DFT results

Pt3Se4Te2 (R3), S substituting for Te (site 2 of 2), 1 in 8 by rev-vdW-DF2 -> density of states within about 0.4 eV of the Fermi level 0.352 states/eV per atom
Cd2SeTe (Pmm2) by DD-PBE0 -> theoretical widest gap near the Fermi level 1.214 eV, theoretical gap between filled and empty levels 1.214 eV
V3Cr (Immm) by DFT-r2SCAN -> theoretical band gap 0.0 eV
Bi2Te3-type indium(III) telluride (R-3m), Ti at the In position, 1/14 substitution by DFT-r2SCAN -> density of states within about 0.4 eV of the Fermi level 0.270 states/eV per atom
ZnPS3, neutral S vacancy (site 2 of 3) in a sheet, supercell size: 30 atoms by DFT-HSE06 -> height between the outermost atoms 4.509 Å, mean outward shift of the defect site's first shell of neighbours -0.344 Å, largest shift of a host atom 0.925 Å
RhGaSe3, neutral Rh vacancy in a sheet, 20-atom cell by HISS (remark: doubtful: the cell, or its vacuum, may be too small for this result) -> theoretical widest gap near the Fermi level 0.849 eV, theoretical gap between filled and empty levels 0.166 eV, net spin moment of the cell 1 μB, largest spin moment on one atom 0.213 μB
La2IrGe3 (Fmmm), Mn at the Ir position, 1/4 substitution by PBEsol+DMFT -> largest lasting moment of a d shell in the paramagnet 3.360 μB, largest instantaneous moment of a d shell 3.529 μB
SnGe5S6, nanosheet by WC (remark: doubtful) -> ionization energy 4.7 eV